With RPBE, we obtain for orthorhombic HfAu3 (Pmmn) (with lattice parameters ordered a < b) (remark: not checked against measurements) a G/A (ballistic) across (111) of 0.504 ×10¹⁵ S/m² and a ballistic conductance per area, mean over all planes of 0.521 ×10¹⁵ S/m².

Calculations on orthorhombic Pt3Ge2 (Cmcm) with LAK (remark: not checked against measurements; the lattice has imaginary phonons at 295 K in one or more functionals) yield a G/A (ballistic) across (001) of 0.517 ×10¹⁵ S/m², a G/A (ballistic) across (100) of 0.735 ×10¹⁵ S/m², a G/A (ballistic) across (010) of 0.506 ×10¹⁵ S/m², a G/A (ballistic) across (110) of 0.716 ×10¹⁵ S/m², a G/A (ballistic) across (101) of 0.689 ×10¹⁵ S/m² and a G/A (ballistic) across (011) of 0.515 ×10¹⁵ S/m².

Calculations on orthorhombic CaAu2 (Imma) with HSE06 (remark: not checked against measurements) yield a G/A (ballistic) across (111) of 0.527 ×10¹⁵ S/m² and a ballistic conductance per area, mean over all planes of 0.495 ×10¹⁵ S/m².